DFT results

Compound & Symmetry & Case & Functional & Remark & Result \\
\hline
Mg$_2$PdGa$_3$ & P6$_3$/mmc & - & DFT (PBEsol) & doubtful & density of states within about 0.4 eV of the Fermi level 0.285 states/eV per atom \\
BaHgSnS4 & Ama2 & Ga substituting for Sn, 1 in 4 & DFT (r2SCAN) & - & lattice constant a 10.85 Å; lattice constant b 10.88 Å; lattice constant c 6.682 Å; mean distance from the doped site to its 4 nearest neighbours 2.288 Å; change in volume per atom -1.552 % \\
ZrIrPdAl & F$\bar{4}$3m & neutral Zr antisite on the Pd site (Zr$_{Pd}$), 32-atom supercell, referenced to the pure elements & r2SCAN-L & - & formation energy 1.17 eV \\
Ni3Ti-type TiPt$_3$ & - & Bi at the Pt position (Bi$_{Pt}$) (site 1 of 2), sublattice concentration 1/24 & hybrid DFT (HSE06) & - & density of states within about 0.4 eV of the Fermi level 0.334 states/eV per atom \\
CaPtCuGa$_2$ & I$\bar{4}$m2 & (1 0 0) slab, 4.1 Å thick film & DFT (PBEsol) & - & calculated band gap 0.00 eV \\
RuCu2O5 & C2/m & - & hybrid DFT (HSE06) & - & density of states within about 0.4 eV of the Fermi level 0.282 states/eV per atom \\
Li$_2$TlAsS$_4$ & I$\bar{4}$2m & (1 0 0) slab, 6.6 Å thick film & DFT (PBEsol) & - & surface energy 0.29 J/m2 \\
Cd$_2$Ir$_2$AlSn$_3$ & Cm & - & vdW-DF-C09 & doubtful: it includes the strain energy of another functional's geometry & energy of mixing from CdIrSn2 and CdIrAl2 in the Cmcm structure -1.879 meV/atom \\
Mg$_5$Rh$_4$Pd & P4/mmm & (1 1 0) slab, 8.8 Å thick film & DFT (r2SCAN) & - & surface energy 1.62 J/m2 \\
Au$_4$GaSnSb$_2$ & I4/mmm & (1 0 0) slab, 5.6 Å thick film & DFT (PBEsol) & - & work function 4.49 eV \\
ordered ZnS$_{0.2}$Te$_{0.8}$ & Imm2 & - & DFT (PBEsol) & - & formation energy -0.46 eV/atom \\
CsVMo$_2$O$_8$ & P$\bar{3}$m1 & (10$\bar{1}$0) slab, 9.8 Å thick film & DFT (r2SCAN) & - & net magnetic moment 0.17 μB/atom \\
In$_2$GaAl$_2$BAs$_6$ & Cm & - & DFT (PBEsol) & - & volume 22.7 Å³/atom \\
ZrVMn$_4$ & F$\bar{4}$3m & - & r2SCAN+rVV10 & doubtful & density of states within about 0.4 eV of the Fermi level 0.795 states/eV per atom; spin polarisation near the Fermi level 17.84 %; largest spin moment on one atom 2.421 μB \\
Ta$_2$W & P$\bar{3}$m1 & (0001) slab, 8.5 Å thick film & TM & - & work function 3.88 eV \\
ZrIn$_2$ & I4$_1$/amd & (0 0 1) slab, 20.3 Å thick film & hybrid DFT (HSE06) & - & work function 3.82 eV \\
SrAgCu$_2$ & R3m & (11$\bar{2}$0) slab, 6.4 Å thick film & DFT (LDA) & - & density of states within about 0.2 eV of the Fermi level 0.416 states/eV per atom \\
DyAl2Si2 & P-3m1 & (10-11) surface, 12.6 Å film & DFT (PBEsol) & not the ground state & mean distance to the nearest neighbour 2.545 Å; distance between the film's outermost nuclei 10.61 Å; shortest distance between two atoms 2.410 Å \\
Ga4Se3S & Pmc21 & sheet, 1 layer & PET-OMat-S+D3(BJ) (machine-learned potential) & - & formation energy -0.54 eV/atom \\
ordered K$_{0.2}$Na$_{0.8}$I & I4/mmm & (1 1 0) slab, 9.8 Å thick film & DFT (r2SCAN) & - & mean distance to the nearest neighbour 3.188 Å; distance between the film's outermost nuclei 7.126 Å; shortest distance between two atoms 3.115 Å \\
Hf$_2$MnIn & P4/mmm & (1 1 0) slab, 8.9 Å thick film & DFT (PBEsol) & - & surface energy 1.82 J/m2 \\
barium copper sulfur fluoride (BaCuSF) & P4/nmm & (1 0 0) slab, 16.1 Å thick film & MS0 & - & ionization energy 3.27 eV \\
Hf$_2$Zr$_2$S$_3$O$_3$ & Cm & - & MS-PBEl & - & density of states within about 0.4 eV of the Fermi level 0.365 states/eV per atom \\
CaLa3Ti4O12 & Pm & S substituting for O (site 7 of 8), 1 in 24 & DFT (r2SCAN) & - & lattice constant a 5.600 Å; lattice constant b 7.845 Å; lattice constant c 5.649 Å; mean distance from the doped site to its 2 nearest neighbours 2.240 Å; change in volume per atom 3.127 % \\